Calculated properties

Task: estimate the rev-vdW-DF2 result for an ordered monolayer of the alkene C8H3F5 (Si-H* + R-CH=CH2 → Si-CH2CH2R*, R = pentafluorophenyl) on Si(111), with one H on each top Si atom (3.91 molecules per nm², 2 per cell) (remark: this kind of calculation missed its lab check).
Answer: coating thickness t (highest atom of the surface before coating to highest atom of the monolayer, H ignored) 8.3 angstrom

Task: estimate the collision-limit rate theory on PBE0-D3(BJ)//ωB97X-D3(BJ) result for the homogeneous gas-phase protolytic reaction between ScClF₂ and HF producing ScF₃ and HCl (remark: the same calculation in ωB97M-V missed its lab check on rates; no saddle was found, and the real rate may be far lower).
Answer: common logarithm of an upper bound on the second-order rate coefficient in cm³ molecule⁻¹ s⁻¹ at 100 °C in the infinite-pressure limit -9.3, common logarithm of an upper bound on the second-order rate coefficient in cm³ molecule⁻¹ s⁻¹ at 200 °C in the infinite-pressure limit -9.3, common logarithm of an upper bound on the second-order rate coefficient in cm³ molecule⁻¹ s⁻¹ at 300 °C in the infinite-pressure limit -9.3 and common logarithm of an upper bound on the second-order rate coefficient in cm³ molecule⁻¹ s⁻¹ at 400 °C in the infinite-pressure limit -9.3

Q: What does r²SCAN+rVV10 give for an S vacancy with added F near the interface of amorphous HfO2 on monolayer WS2 (1.5 Å into the monolayer WS2 from interface 1) (remark: one site in one model; shallow levels aren't counted; includes a wider rearrangement of the stack; its depth differs with its charge)?
A: The lowest-energy charge state when the Fermi level lies at the monolayer WS₂ valence-band edge is 1 e and the stable charge state with the Fermi level at the conduction band minimum of monolayer WS₂ is -2 e.

Q: What does r²SCAN+rVV10//rev-vdW-DF2 give for the reaction HCOOH* → HCOO* + H* on Ru(0001) precovered with 1.9 (MeCp) per nm² (1.59 nm² cell) (remark: the same calculation in rev-vdW-DF2 missed its lab check on clean surfaces' barriers; any barrier to entering the layer is left out)?
A: The saddle-point energy with respect to the gaseous reactant is -0.71 eV.

Q: What does GGA-PBEsol give for manganese-doped wurtzite ZnO (33.3% of cation sites) (fully relaxed, single Zn₃₂Mn₁₆O₄₈ SQS) (remark: not checked against measurements; an electronic state is unsure)?
A: The a lattice parameter is 3.265 angstrom and the cell length c is 5.272 angstrom.

Task: estimate the r²SCAN-D4/SMD//B3LYP-D4 result for the aqueous-phase oxidation of the germanium–silicon bond in GeH₃-SiH₃ (a model cluster for SiGe) using H₂O₂ as the oxidant along with HF (3 explicit H2O added, c(etchant) = 1 mol/L, etchant parts already associated, alternative path other than the lowest, one-step oxidation) (remark: this method missed its lab check; ωB97M-V's barriers for Ge and SiGe are far above those from measured etch rates).
Answer: ΔG‡(25 °C, largest rise from reactants or any earlier minimum) 83.3 kJ mol⁻¹

Task: estimate the PBEsol ΔSCF on r²SCAN geometries result for the germanium-silicon pair (Ge_Zr–Si_Zr) in monoclinic zirconium oxide (charge -2, atom: O with 1 Si at 1.62 Å and 1 Zr at 2.23 Å, 1.6 Å from the defect) (remark: such values missed their lab check).
Answer: O 1s binding energy shift with respect to the corresponding site in the pristine bulk -0.05 eV and O 1s binding energy minus its site-averaged value in the defect-free lattice -0.28 eV

Task: estimate the r²SCAN+rVV10 result for an unbroken Si–Si bond near the interface of SiO₂ with relaxed Si₀.₅Ge₀.₅(001) (0.7 Å into the Si0.5Ge0.5 from interface 2, total charge 0, reaction: Si-Si + H2 → Si-H + H-Si) (remark: one path at one site in one model; not checked against measurements).
Answer: initial-state energy, E_IS, with the lone neutral site and H₂ in the gas phase as the energy zero 0.16 eV, apparent reaction barrier measured from the isolated neutral site and gaseous H₂ 2.15 eV and final-state energy on the reaction path, measured from the unreacted neutral site and isolated H₂ 1.07 eV

Q: What does r²SCAN ΔSCF give for the yttrium-yttrium pair (Y_Al–Y_Al) in sapphire (aluminium oxide) (charge 0, atom: Y with 7 O at 2.06 to 3.04 Å, part of the defect) (remark: such values missed their lab check, which had only other elements)?
A: The Y 3d binding energy minus that of yttrium substituting for aluminum in charge state 0 is -0.03 eV, the initial-state Y 3d binding-energy shift with respect to the Y_Al defect with charge 0 is -0.01 eV and the core-hole screening contribution to the Y 3d binding-energy shift with respect to substitutional Y_Al with charge 0 is -0.02 eV.

Q: What does ωB97X-D3(BJ) give for the transition state of the gas-phase reaction Si(CH3)3(OCH3) + SiCl(OSiH3)3 → SiCl(CH3)3 + Si(OCH3)(OSiH3)3 (singlet path; second reactant: a molecular model of a chloride; surface modeled: silica)?
A: The imaginary frequency magnitude is 95 1/cm and the sum of Hirshfeld atomic charges Σq over the fragment from reactant 1 is 0.14 e.

Task: estimate the r²SCAN ΔSCF on r²SCAN+rVV10 geometries result for an N atom (in a molecule with no bond to the surface; bonded to 2 C and Mo; accepting an H bond from N; one of 2 alike) of intact adsorbed Mo(NtBu)2(NMe2)2 on β-Si3N4(0001) with 6.0 NH2 and 6.0 NH per nm² (coverage 0.67 per nm²) (remark: not checked against measurements).
Answer: ΔBE(N 1s) relative to N bonded to 2 C and Mo in vapor-phase Mo(NtBu)2(NMe2)2 -0.55 eV, initial-state part of the N 1s shift (relative to N bonded to 2 C and Mo in gaseous Mo(NtBu)2(NMe2)2) 0.21 eV and final-state (screening) part of the N 1s shift (relative to N bonded to 2 C and Mo in gaseous Mo(NtBu)2(NMe2)2) -0.76 eV

Task: estimate the HSE result for Al on Si's site in ZrSiO4 [I41/amd] (charge 0, spin 1/2, about Cs symmetry, nucleus: Si with 4 O at 1.62 to 1.63 Å, 3.3 Å from the atom with the most spin) (remark: a lower, rearranged state exists; the isotropic part lacks core polarization).
Answer: weakest principal silicon-29 hyperfine coupling 0.84 MHz, intermediate-magnitude principal value of the ²⁹Si hyperfine tensor 1.72 MHz and ²⁹Si A-tensor eigenvalue of greatest magnitude 1.92 MHz

Q: What does HSE06 on r²SCAN geometries give for an In atom (with a share of the trapped electrons; neighbours O at 2.18, 2.18, 2.20, 2.20 and 2.47 Å; nearest metal In at 2.89 Å; 1.91 Å from the defect) at an O vacancy (charge 0; the missing O was bonded to 2 In and 2 Zn; nearest metals In at 1.6 Å, In at 1.9 Å, Zn at 2.3 Å, Zn at 2.7 Å and Zn at 2.9 Å) in non-crystalline In–Ga–Zn oxide with [In]:[Ga]:[Zn] = 5:1:6 (remark: such values missed their lab check, which had only other elements; a learned potential made the glass)?
A: The C_Q(¹¹⁵In) is 136 MHz and the EFG asymmetry parameter η is 0.61.

Q: What does r²SCAN with half a core hole give for an O atom (neighbours Zn at 1.95 Å (which has 4 O), Ga at 1.96 Å (3 O), Zn at 1.98 Å (4 O), In at 2.21 Å (5 O); 3.21 Å from the defect) at an O vacancy (charge 0; the missing O was bonded to 1 Ga and 2 Zn; nearest metals Zn at 1.3 Å, Ga at 1.6 Å, Ga at 2.8 Å, Zn at 2.9 Å and Zn at 3.4 Å) in non-crystalline In–Ga–Zn oxide with [In]:[Ga]:[Zn] = 1:3:6 (1 eV line broadening, absolute energy scale set by the measured peak of ZnO) (remark: such values missed their lab check; a learned potential made the glass)?
A: The rising-edge energy at 0.25 Mb in the O K-edge absorption spectrum is 532.10 eV, the center of gravity of the O K-edge absorption from 528 to 548 eV is 538.81 eV and the oxygen K-shell absorption peak energy E_p (only peak) is 537.4 eV.

Task: estimate the HSE06-D3(BJ)//r²SCAN+rVV10 with a ωB97M-V cluster correction result for the reaction O-H* + O-GeBr3* → (O)2GeBr2* + HBr (later ligand exchange; following O-H* + GeBr4 → O-GeBr3* + HBr; the grafted Ge is bonded to one O of the surface) on a-SiO₂ (4.1 OH/nm²) (1.45 nm² surface cell) (remark: r2SCAN+rVV10 missed its lab check on barriers; one patch of a glass that a learned potential made).
Answer: E_a 1.43 eV and activation barrier for the reverse reaction, starting from the adsorbed products 0.68 eV

Task: estimate the HSE06 on r²SCAN geometries result for BP (F-43m) with Si on 6.25% of the B sites (2.7×10²¹ cm⁻³) (periodic array of neutral dopants, at the undoped r2SCAN lattice, no spin-orbit coupling) (remark: not checked against measurements).
Answer: doping-induced valence band edge shift (aligned at the host cores) -0.085 eV, unfolded weight at the valence band edge E_v 99 %, VBM weight on Si 2.5 %, dopant-induced CB edge shift (host-core reference) -0.265 eV, unfolded weight at the conduction band edge E_c 98 % and Si-projected weight of the conduction-band edge 5.9 %

Task: estimate the r²SCAN result for a Zn atom (bonded to 4 O; 2.99 Å from the defect) at an O vacancy holding two H (charge 0; as two H on metals; the missing O was bonded to 2 In and 2 Zn; nearest metals In at 2.1 Å, Zn at 2.3 Å, In at 2.4 Å, Zn at 2.6 Å and Zn at 3.7 Å) in amorphous In-Ga-Zn oxide (In:Ga:Zn = 5:1:3) (remark: such values missed their lab check; a learned potential made the glass).
Answer: ⁶⁷Zn quadrupole coupling constant (C_Q) -23.6 MHz and EFG asymmetry parameter η 0.54

Q: What does r²SCAN+rVV10 on rescaled rev-vdW-DF2 geometries give for substitutional Ti at the Mo site 4.6 Å below the Mo/Si-terminated (110) surface of tetragonal MoSi₂ (remark: the same calculation in rev-vdW-DF2 missed its lab check on pure metals)?
A: The substitution energy of Ti for Mo relative to bulk Ti and bulk Mo is 0.44 eV.

Q: What does rev-vdW-DF2//r²SCAN+rVV10 give for the etch step *NbBr2 + *Br → NbBr3(g) (the Nb is an adatom, and takes Br from the terrace) on Nb(110) + 0.8 Br nm⁻² (terrace) (surface unit cell of 1.23 nm²) (remark: not checked against measurements)?
A: The ΔE_rxn (to adsorbed products) is 0.38 eV.

Q: What does HSE06 on r²SCAN+rVV10 geometries give for scandium-doped Hf₀.₂₅Zr₀.₇₅O₂, antipolar orthorhombic phase (Pbca), 12.5% of cation sites doped, 3.12% of oxygen sites vacant as compensation (fully relaxed, single Zr₂₁Hf₇Sc₄O₆₂ SQS) (remark: not checked against measurements)?
A: The ΔE_HOMO relative to the polar Pca2_1 phase, aligned at the anions is -0.10 eV and the conduction-band offset relative to the polar Pca21 phase (anion-aligned) is -0.08 eV.

Q: What does harmonic transition-state theory on RPBE//rev-vdW-DF2 give for the reaction Pt(PF3)2* → Pt(PF3)* + PF3* on Pt(111) (remark: the barrier may be far too high, as the top wasn't joined to the reactant; no saddle, as the path falls straight to the products)?
A: The 200 °C forward rate constant, log10(k/s⁻¹) is 6.3, the 300 °C forward rate constant, log10(k/s⁻¹) is 7.3, the 400 °C forward rate constant, log10(k/s⁻¹) is 8.0 and the base-10 logarithm of the per-site reverse rate constant in s⁻¹ at 300 °C and unit coverages is 7.2.

Q: What does r²SCAN give for an O atom (bonded to 3 In and 1 Ga; 2.75 Å from the defect) at an O vacancy holding two H (charge 0; as two H on metals; the missing O was bonded to 4 In; nearest metals In at 2.2 Å, In at 2.2 Å, In at 2.3 Å, In at 2.4 Å and Ga at 3.7 Å) in amorphous ternary oxide containing indium and gallium in a mole ratio of 2 to 1 (remark: such values missed their lab check; a learned potential made the glass)?
A: The ¹⁷O NMR quadrupolar coupling parameter C_Q is -2.69 MHz and the EFG asymmetry parameter η is 0.53.

Task: estimate the HSE06 on r²SCAN geometries result for an O atom (bonded to 2 In and 2 Zn; 3.07 Å from the defect) at an O vacancy holding one H (charge -1; as H on metal; the missing O was bonded to 1 In and 3 Zn; nearest metals Zn at 1.8 Å, Zn at 2.0 Å, Zn at 2.2 Å, In at 2.7 Å and Zn at 3.0 Å) in amorphous ternary oxide containing indium and zinc in a mole ratio of 1 to 5 (remark: such values missed their lab check; a learned potential made the glass; it may ionize in a larger cell; metals trap two of the electrons, and in HSE06 such forms are almost never as stable as charge +1; includes a lasting rearrangement of the glass).
Answer: ¹⁷O NMR quadrupolar coupling parameter C_Q 2.18 MHz

Task: estimate the PBEsol on r²SCAN geometries result for magnesium at the aluminum position (Mg_Al) in cubic IrAl [Pm3̄m, #221] (remark: not checked against measurements).
Answer: dissolution energy of Mg with elemental bulk Mg and Al as reference states 0.36 eV

Task: estimate the r²SCAN+rVV10 result for the reaction Si-O + H2 → Si-H + H-O of one molecule with one Si-O bond in a-SiOₓ (x = 1.5, Si₄₄O₆₆ model) (at one 1.65 Å bond picked for a low product, with the attacked Si bonded to 2 O and 2 Si, and the leaving O to 2 Si at an angle of 153° to the bond) (remark: this method missed its lab check on reaction energies; the glass is a bond-switching model).
Answer: reaction energy relative to the gas-phase molecule and the pristine glass (negative = exothermic) 0.60 eV

Q: What does HSE06//r²SCAN+rVV10 give for the removal of one surface atom as AlF3(g) on AlN(101̄0) surface carrying 13.0 adsorbed fluorine atoms per nm², with no adsorbates beforehand (surface unit cell of 0.93 nm²) (remark: not checked against measurements; a rebuilt layer, which a real surface needn't reach; an upper bound; not fully relaxed)?
A: The E_removal (easiest site found, any ligands from the surface) is 3.34 eV.

Q: What does LAK + Landauer transport give for Ni at the Σ3 (111)[1-10] symmetric tilt grain boundary (coherent twin) in fcc Al (substituting for Al, 1.21 solute atoms per nm²) (remark: the same calculation in r2SCAN missed its lab check on pure metals' clean boundaries; the solute hardly binds there; the solute's site lies off the boundary plane; may not be converged)?
A: The additional specific resistance due to the solute is 0.008 fΩ m², the AR is 0.142 fΩ m², the ⟨R⟩, average electron reflection probability is 16.3 % and the ballistic Landauer conductance per unit area is 1.148 ×10¹⁵ S/m².

Task: estimate the HSE06 ΔSCF on r²SCAN+rVV10 geometries result for a Cl atom (in Cl3Si; bonded to Si; one of 2 alike) of reacted SiCl4 (split into Cl3Si (on Hf and O) and Cl (on Hf)) on fluorinated (001)-oriented m-HfO₂ slab with 7.6 bridge-bonded F atoms per nm² (θ = 0.95 nm⁻²) (remark: its lab check passed, but had no case like this; one of several forms of this termination; the surface is metastable, as it has a lower form; other products may be lower).
Answer: Cl 2p3/2 BE (vs. E_vac of the adsorbate-free surface, one-point calibration to experiment) 205.66 eV

Q: What does RPBE give for F diffusion along the Σ5 (310)[001] symmetric tilt grain boundary in fcc Rh (remark: the same calculation in r2SCAN missed its lab check)?
A: The energy of substitutional F relative to the lowest-energy F configuration there is 0.06 eV, the energy of the F_Rh–V_Rh pair relative to the most stable F state there is 0.79 eV and the relative stability of the F interstitial (energy above the lowest-energy F state there) is 0.00 eV.

Q: What does HSE06 ΔSCF on r²SCAN geometries give for an O atom (of a hydroxyl; neighbours Ga at 1.88 Å (which has 4 O), Zn at 1.98 Å (4 O); H at 1.037 Å; 1.04 Å from the defect) at interstitial H (charge +1; as a hydroxyl; nearest metals Ga at 2.3 Å, Zn at 2.4 Å, Ga at 2.4 Å, Ga at 2.6 Å and Zn at 2.7 Å) in amorphous ternary oxide containing gallium and zinc in a mole ratio of 1 to 2 (remark: a learned potential made the glass; without the cell's charged background, about 0.2 eV higher per unit of positive charge)?
A: The O 1s binding energy relative to the average for oxygen in the defect-free film is 1.29 eV.

Q: What does ωB97X-D3(BJ) give for the reactant complex of the gas-phase reaction Ru(C2H5)Cp(CO)2 + Si(OH)3(Si(OH)3) → Ru(Si(OH)3)Cp(CO)2 + Si(OH)3(CH2CH3) (singlet; second reactant: a molecular model of an oxygen vacancy, which is an Si-Si bond; surface modeled: silica)?
A: The interatomic distance R(Ru-C) for the bond cleaved during the reaction is 2.13 angstrom, the MBO of the Ru–C bond that breaks in the reaction is 0.91, the length of the Si-Si bond cleaved in the reaction is 2.33 angstrom, the Mayer index for the Si–Si bond that undergoes scission is 0.87, the d(Ru–Si) for the bond formed by the reaction is 4.74 angstrom and the Mayer bond order (MBO) of the Ru–Si bond created during the reaction is 0.00.

Q: What does r²SCAN give for an O atom (bonded to 2 In and 1 Ga at 1.89 to 2.11 Å) in amorphous ternary oxide containing indium and gallium in a mole ratio of 1 to 2 (defect-free, melt-quenched sample 3) (remark: such values missed their lab check; a learned potential made the glass)?
A: The ¹⁷O NMR quadrupolar coupling parameter C_Q is 3.22 MHz and the EFG asymmetry parameter η is 0.82.